Calculations on a (001)-oriented FePS surface (space group P2₁/c) (top layer P, then S) with DFT (r2SCAN) yield a workfunction of 5.03 eV.
Calculations on a Li substitutional on Sr (Li_Sr) in cubic strontium titanate (at the allowed chemical potentials that minimize its formation energy) with r²SCAN with HSE06 band edges (remark: The perfect crystal gains by a distortion that a defect or a carrier set off in another calculation, so it is probably unstable at 0 K, and these numbers are for the undistorted form) yield a formation energy in the +1 charge state with the Fermi level at the valence band maximum of 1.66 eV and a formation energy in the -1 charge state with the Fermi level at the valence band maximum of 2.70 eV.
Calculations on La on Hg's site in MgHg3Se4 (space group P-43m) with hybrid DFT (HSE06) yield a trap level Et − Ev (0/+1) of 0.77 eV and a donor ionization energy (0/+1) of 0.00 eV.
With hybrid DFT (HSE06), we obtain for a Li substitutional on Cd (Li_Cd) in ordered CdSnAs₀.₅P₁.₅ (space group C2) an acceptor ionization energy (-1/0) of 0.02 eV and a trap depth Ec − Et (-1/0) of 0.94 eV.
Calculations on a random alloy of Ga0.733Au0.267Sb (space group F-43m) with r²SCAN+rVV10 (remark: Its Au was calculated without spin, though such an ion may have a moment. In our three tests the state with spin was the lower, so these values may be a wrong state's) yield a formation enthalpy of -0.07 eV per atom.
With r²SCAN+rVV10 with HSE06 band edges, we obtain for a Ge substitutional on As (Ge_As) in AgBaAs (space group P6₃/mmc) an acceptor ionization energy (-1/0) of 0.01 eV and a trap depth Ec − Et (-1/0) of 0.68 eV.
With r²SCAN with HSE06 band edges, we obtain for Ga on the Be site (Ga_Be) in GaBeCuSe₃ (space group Cm) (at the allowed chemical potentials that minimize its formation energy) (remark: further charges may be stable) a ΔHf (EF = E_VBM + Eg/2) of 0.68 eV.
With hybrid DFT (HSE06), we obtain for a (011̄2)-oriented CaMnB₂O₆ surface (space group R3̄) (top layer a half layer of O, then B, O, a half layer of O and CaMn, from the bulk band edges) a VBM depth below vacuum of 8.63 eV.
With r²SCAN with HSE06 band edges, we obtain for a Nb interstitial (Nbᵢ) in fergusonite yttrium niobate a N_unpaired (q = -1) of 0.00.
With r²SCAN+rVV10 with HSE06 band edges, we obtain for a Ba vacancy defect (Va_Ba) in MgBaTe₂ (space group Pnma) (remark: further charges may be stable) a ZPL energy for electron capture by the -1 charge state of 1.23 eV.
With r²SCAN+rVV10 with HSE06 band edges, we obtain for a Ba vacancy defect (Va_Ba) in Ba₂GeTe₂Se₂ (space group P2₁/m) (reduced coordinates (0.23, 0.25, 0.56), position 2e) a N_unpaired (q = 0) of 0.00, a N_unpaired (q = -1) of 1 and a N_unpaired (q = -2) of 0.00.
Calculations on a (101)-oriented Ir₃Ge surface (space group I4/mcm) (top layer Ir, then IrGe) with DFT (r2SCAN) yield an average surface stress (fxx + fyy)/2 (positive in tension) of 4.1 N/m.
With r²SCAN with HSE06 band edges, we obtain for an Al vacancy defect (Va_Al) in AlSr₂BaO₄F (space group I4/mcm) a N_unpaired (q = -3) of 0.00.
With r²SCAN with HSE06 band edges, we obtain for an In substitutional on Cd (In_Cd) in CdNaAs (space group Pnma) a trap level Et − Ev (0/+1) of 0.23 eV and a donor ionization energy (0/+1) of 0.00 eV.
Calculations on a random alloy of AlSb0.927N0.073 (space group F-43m) with r²SCAN+rVV10 yield an average Al–Sb bond length of 2.66 Å and an average Al–N bond length of 2.04 Å.
With DFT (r2SCAN), we obtain for a pair made of C on the Si site and a vanadium substitutional on Si in 4H-silicon carbide a binding energy for (C_Si-V_Si)[+1] from C_Si[0] + V_Si[+1] (energy cost of separating the pair) of 0.05 eV, a binding energy for (C_Si-V_Si)[0] from C_Si[0] + V_Si[0] (energy cost of separating the pair) of 0.21 eV and a binding energy for (C_Si-V_Si)[-1] from C_Si[0] + V_Si[-1] (energy cost of separating the pair) of 0.15 eV.
Calculations on a (110)-oriented PbTe₂ surface (space group Pa3̄) (top layer a half layer of Pb₂Te₂, then Te, from the bulk band edges) with hybrid DFT (HSE06) yield an electron affinity of 3.55 eV.
Calculations on a neutral Zr vacancy defect (Va_Zr) in Ni₂Zr (space group Fd3̄m) (Zr-rich) with DFT (r2SCAN) yield a defect formation energy of -1.20 eV.
With DFT (r2SCAN), we obtain for a (101)-oriented NiHfGe surface (space group Pnma) (top layer Ge, then Hf) an outward relaxation of surface Ge atoms relative to the slab center of 0.07 Å.
Calculations on a N substitutional on S (N_S) in Zn₂CdS₃ (space group Cc) (Wyckoff position 4a (0.11, 0.42, 0.37)) with hybrid DFT (HSE06) yield a trap level Et − Ev (+1/+2) of 0.13 eV, a trap depth Ec − Et (+1/+2) of 2.69 eV, a trap level Et − Ev (0/+1) of 0.33 eV, a donor ionization energy (0/+1) of 2.49 eV, an acceptor ionization energy (-1/0) of 0.50 eV and a trap depth Ec − Et (-1/0) of 2.32 eV.
Calculations on a (101̄1)-oriented AlGeTe₃ surface (space group P3̄1m) (top layer Te, then Al) with r²SCAN+rVV10 yield an outward relaxation of surface Te atoms relative to the slab center of -0.06 Å.
With DFT (r2SCAN), we obtain for the (010) surface of Ag2S2O7 (space group P-1) (ending in O over O) a filled surface-state level above Ev of 0.34 eV and an average surface stress (fxx + fyy)/2 (positive in tension) of 0.7 N/m.
Calculations on the (101) facet of rubidium tetrachloromanganate(II) (space group I4/mmm) (top layer a half layer of Cl, then Rb, from the bulk band edges) with hybrid DFT (HSE06) yield a VBM depth below vacuum of 6.45 eV.
Calculations on a neutral Sc vacancy defect (Va_Sc) in B2 AuSc (Sc-rich) with DFT (r2SCAN) yield a defect formation energy of 1.80 eV.